Calculated properties

Calculations on La8AuGe5 (I-4, tetragonal) with DFT (r2SCAN) yield a Ge 4s orbital occupancy per atom of 1.4, an E_F-referenced center of mass of the occupied Ge 4s partial DOS of -7.69 eV, a Ge 4p orbital occupancy per atom of 3.0 and an E_F-referenced center of mass of the occupied Ge 4p partial DOS of -1.50 eV.
With DFT (r2SCAN), we obtain for Mg2NiGe2 (C2/m, monoclinic) a Ni 3d orbital occupancy per atom of 9.0, an E_F-referenced center of mass of the occupied Ni 3d partial DOS of -2.27 eV, a Ge 4s orbital occupancy per atom of 1.6, an E_F-referenced center of mass of the occupied Ge 4s partial DOS of -9.03 eV, a Ge 4p orbital occupancy per atom of 3.6 and an E_F-referenced center of mass of the occupied Ge 4p partial DOS of -3.45 eV.
With r²SCAN+U, we obtain for FeSnSbO6 (P42nm) a Fe 3d orbital occupancy per atom of 5.6, an iron 3d band centre (filled states only, valence band top at zero) of -5.74 eV, a Sn 5s orbital occupancy per atom of 0.6, a tin 5s band centre (filled states only, valence band top at zero) of -6.76 eV, a Sn 5p orbital occupancy per atom of 0.9 and a tin 5p band centre (filled states only, valence band top at zero) of -4.21 eV.
With r²SCAN+rVV10, we obtain for C16H20NiO10 (P-1) a Ni 3d orbital occupancy per atom of 8.2, a nickel 3d band centre (filled states only, valence band top at zero) of -1.58 eV, a H 1s orbital occupancy per atom of 0.6, a hydrogen 1s band centre (filled states only, valence band top at zero) of -6.95 eV, a C 2p orbital occupancy per atom of 2.6 and a carbon 2p band centre (filled states only, valence band top at zero) of -5.56 eV.
Calculations on Mn6FeRu (Cmmm, orthorhombic) with DFT (r2SCAN) yield a Mn 3d orbital occupancy per atom of 5.6, an E_F-referenced center of mass of the occupied Mn 3d partial DOS of -3.18 eV, a Fe 3d orbital occupancy per atom of 6.8, an E_F-referenced center of mass of the occupied Fe 3d partial DOS of -2.33 eV, a Ru 4d orbital occupancy per atom of 7.7 and an E_F-referenced center of mass of the occupied Ru 4d partial DOS of -2.44 eV.
Calculations on Nb2RuTe4 (C2/m, monoclinic) with DFT (r2SCAN) yield a Ru 4d orbital occupancy per atom of 7.5, an E_F-referenced center of mass of the occupied Ru 4d partial DOS of -2.19 eV, a Nb 4d orbital occupancy per atom of 4.4, an E_F-referenced center of mass of the occupied Nb 4d partial DOS of -2.31 eV, a Te 5s orbital occupancy per atom of 1.7 and an E_F-referenced center of mass of the occupied Te 5s partial DOS of -11.98 eV.
With DFT (r2SCAN), we obtain for YPd8Ga4 (I4/mmm, tetragonal) a Ga 4p orbital occupancy per atom of 2.2 and an E_F-referenced center of mass of the occupied Ga 4p partial DOS of -4.01 eV.
Calculations on RbNb(AsO4)2 (C2/m, monoclinic) with DFT (r2SCAN) yield an As 4p orbital occupancy per atom of 1.2, an arsenic 4p band centre (filled states only, valence band top at zero) of -4.47 eV, an O 2p orbital occupancy per atom of 4.9 and an oxygen 2p band centre (filled states only, valence band top at zero) of -2.28 eV.
Calculations on Ba3SeF3 (R-3, rhombohedral) with r²SCAN+rVV10 yield a Ba 5p orbital occupancy per atom of 6.0, a barium 5p band centre (filled states only, valence band top at zero) of -14.55 eV, a Se 4p orbital occupancy per atom of 5.4, a selenium 4p band centre (filled states only, valence band top at zero) of -3.47 eV, a F 2p orbital occupancy per atom of 5.7 and a fluorine 2p band centre (filled states only, valence band top at zero) of -7.07 eV.
With DFT (r2SCAN), we obtain for Sc3NiGa3Sn2 (P-62m, hexagonal) a Ga 4p orbital occupancy per atom of 2.4, an E_F-referenced center of mass of the occupied Ga 4p partial DOS of -3.82 eV, a Sn 5s orbital occupancy per atom of 1.3, an E_F-referenced center of mass of the occupied Sn 5s partial DOS of -8.10 eV, a Sn 5p orbital occupancy per atom of 3.1 and an E_F-referenced center of mass of the occupied Sn 5p partial DOS of -3.08 eV.
Calculations on BaPdCuAl (R3m, rhombohedral) with DFT (r2SCAN) yield a Ba 5p orbital occupancy per atom of 6.0, an E_F-referenced center of mass of the occupied Ba 5p partial DOS of -14.04 eV, a Pd 4d orbital occupancy per atom of 9.5, an E_F-referenced center of mass of the occupied Pd 4d partial DOS of -3.37 eV, a Cu 3d orbital occupancy per atom of 9.8 and an E_F-referenced center of mass of the occupied Cu 3d partial DOS of -3.07 eV.
With DFT (r2SCAN), we obtain for Li4ZnSe3 (Cc, monoclinic) a Zn 3d orbital occupancy per atom of 10, a zinc 3d band centre (filled states only, valence band top at zero) of -6.29 eV, a Se 4p orbital occupancy per atom of 5.3 and a selenium 4p band centre (filled states only, valence band top at zero) of -1.63 eV.